## reaction TiCl4(g) + 1/2 Si2Cl6(g) + 7/2 H2(g) → TiSi(s) + 7 HCl(g)
optB88-vdW//rev-vdW-DF2 results
remark: this method missed its lab check, putting depositions too far uphill
reaction energy without zero-point or thermal corrections: 5.93 eV
free energy of reaction, ΔG_r, at 200 °C and a partial pressure of 1 bar for each gas: 4.54 eV
free energy of reaction, ΔG_r, at 300 °C and a partial pressure of 1 bar for each gas: 4.25 eV
free energy of reaction, ΔG_r, at 400 °C and a partial pressure of 1 bar for each gas: 3.96 eV

## reaction Ti(C6H6)2(g) + 2 Al(CH3)2Cl(g) + 39/2 H2(g) → TiAl(s) + Al(CH3)Cl2(g) + 15 CH4(g)
r²SCAN+rVV10//rev-vdW-DF2 results
remark: this method missed its lab check, putting depositions too far uphill
reaction energy without zero-point or thermal corrections: -17.22 eV
free energy of reaction, ΔG_r, at 200 °C and a partial pressure of 1 bar for each gas: -10.88 eV
free energy of reaction, ΔG_r, at 300 °C and a partial pressure of 1 bar for each gas: -10.18 eV
free energy of reaction, ΔG_r, at 400 °C and a partial pressure of 1 bar for each gas: -9.41 eV

## the reaction Rh(EtCp)(chd)(g) + 35/2 H2(g) → Rh(s) + 13 CH4(g), chd: 1,3-cyclohexadiene
rev-vdW-DF2 results
remark: this method missed its lab check, putting depositions too far uphill
reaction energy without zero-point or thermal corrections: -13.71 eV
free energy of reaction, ΔG_r, at 200 °C and a partial pressure of 1 bar for each gas: -8.89 eV
free energy of reaction, ΔG_r, at 300 °C and a partial pressure of 1 bar for each gas: -8.41 eV
free energy of reaction, ΔG_r, at 400 °C and a partial pressure of 1 bar for each gas: -7.87 eV

## the reaction TaCl5(g) + 3/2 [AlCl3]2(g) + 7 H2(g) → Al3Ta(s) + 14 HCl(g)
RPBE//rev-vdW-DF2 results
remark: this method missed its lab check, putting depositions too far uphill
reaction energy without zero-point or thermal corrections: 12.54 eV
free energy of reaction, ΔG_r, at 200 °C and a partial pressure of 1 bar for each gas: 9.37 eV
free energy of reaction, ΔG_r, at 300 °C and a partial pressure of 1 bar for each gas: 8.71 eV
free energy of reaction, ΔG_r, at 400 °C and a partial pressure of 1 bar for each gas: 8.07 eV

## the reaction NbF5(g) + Si2Cl6(g) + 11/2 H2(g) → NbSi2(s) + 6 HCl(g) + 5 HF(g)
optB88-vdW//rev-vdW-DF2 results
remark: this method missed its lab check, putting depositions too far uphill
reaction energy without zero-point or thermal corrections: 8.38 eV
free energy of reaction, ΔG_r, at 200 °C and a partial pressure of 1 bar for each gas: 6.20 eV
free energy of reaction, ΔG_r, at 300 °C and a partial pressure of 1 bar for each gas: 5.69 eV
free energy of reaction, ΔG_r, at 400 °C and a partial pressure of 1 bar for each gas: 5.19 eV

## reaction Ni(iPr-amd)2(g) + SiH3N(CH3)2(g) → NiSi(s) + 2 CH3CH(CH3)NCHCH3(g) + 2/3 CH2CCH2(g) + CH3NCH2(g) + 2 CH3CN(g) + 11/3 H2(g), iPr-amd: N,N'-diisopropylacetamidinate
rev-vdW-DF2 results
remark: this method missed its lab check, putting depositions too far uphill
reaction energy without zero-point or thermal corrections: 4.27 eV
free energy of reaction, ΔG_r, at 200 °C and a partial pressure of 1 bar for each gas: -2.03 eV
free energy of reaction, ΔG_r, at 300 °C and a partial pressure of 1 bar for each gas: -3.13 eV
free energy of reaction, ΔG_r, at 400 °C and a partial pressure of 1 bar for each gas: -4.24 eV

## the reaction 3 IrH(PF3)4(g) + 5 SiH4(g) → Ir3Si5(s) + 12 PF3(g) + 23/2 H2(g)
RPBE//rev-vdW-DF2 results
remark: this method missed its lab check, putting depositions too far uphill
reaction energy without zero-point or thermal corrections: 0.35 eV
free energy of reaction, ΔG_r, at 200 °C and a partial pressure of 1 bar for each gas: -10.81 eV
free energy of reaction, ΔG_r, at 300 °C and a partial pressure of 1 bar for each gas: -12.88 eV
free energy of reaction, ΔG_r, at 400 °C and a partial pressure of 1 bar for each gas: -14.96 eV

## reaction Mo((CH3)3CN)2Cl2(g) + 2/3 NH3(g) → Mo(s) + 2 CH3C(CH2)CH3(g) + H2(g) + 4/3 N2(g) + 2 HCl(g)
rev-vdW-DF2 results
remark: this method missed its lab check, putting depositions too far uphill
reaction energy without zero-point or thermal corrections: 3.50 eV
free energy of reaction, ΔG_r, at 200 °C and a partial pressure of 1 bar for each gas: -0.33 eV
free energy of reaction, ΔG_r, at 300 °C and a partial pressure of 1 bar for each gas: -1.00 eV
free energy of reaction, ΔG_r, at 400 °C and a partial pressure of 1 bar for each gas: -1.67 eV

## reaction Ir(EtCp)(cod)(g) + 15 HCOOH(g) → Ir(s) + 30 CO(g) + 51/2 H2(g), cod: 1,5-cyclooctadiene
r²SCAN+rVV10//rev-vdW-DF2 results
remark: this method missed its lab check, putting depositions too far uphill
reaction energy without zero-point or thermal corrections: 41.04 eV
free energy of reaction, ΔG_r, at 200 °C and a partial pressure of 1 bar for each gas: 8.01 eV
free energy of reaction, ΔG_r, at 300 °C and a partial pressure of 1 bar for each gas: 2.51 eV
free energy of reaction, ΔG_r, at 400 °C and a partial pressure of 1 bar for each gas: -3.03 eV

## reaction 7 CuAl2(s) + Al(C2H5)3(g) → 2 Al4C3(s) + 7 CuAl(s) + 15/2 H2(g)
rev-vdW-DF2 results
remark: this method missed its lab check, putting depositions too far uphill
reaction energy without zero-point or thermal corrections: -0.59 eV
free energy of reaction, ΔG_r, at 200 °C and a partial pressure of 1 bar for each gas: -4.89 eV
free energy of reaction, ΔG_r, at 300 °C and a partial pressure of 1 bar for each gas: -5.46 eV
free energy of reaction, ΔG_r, at 400 °C and a partial pressure of 1 bar for each gas: -6.04 eV

## reaction Co(CO)3(NO)(g) + 9/2 SiH2Cl2(g) → CoSi2(s) + 5/2 SiCl2(g) + 3 CO(g) + 4 HCl(g) + NH3(g) + H2O(g)
optB88-vdW//rev-vdW-DF2 results
remark: this method missed its lab check, putting depositions too far uphill
reaction energy without zero-point or thermal corrections: 4.97 eV
free energy of reaction, ΔG_r, at 200 °C and a partial pressure of 1 bar for each gas: 1.10 eV
free energy of reaction, ΔG_r, at 300 °C and a partial pressure of 1 bar for each gas: 0.29 eV
free energy of reaction, ΔG_r, at 400 °C and a partial pressure of 1 bar for each gas: -0.51 eV

## reaction Ru(PF3)5(g) + 5/2 O2(g) → Ru(s) + 5 POF3(g)
r²SCAN+rVV10//rev-vdW-DF2 results
remark: this method missed its lab check, putting depositions too far uphill
reaction energy without zero-point or thermal corrections: -12.12 eV
free energy of reaction, ΔG_r, at 200 °C and a partial pressure of 1 bar for each gas: -13.00 eV
free energy of reaction, ΔG_r, at 300 °C and a partial pressure of 1 bar for each gas: -13.18 eV
free energy of reaction, ΔG_r, at 400 °C and a partial pressure of 1 bar for each gas: -13.35 eV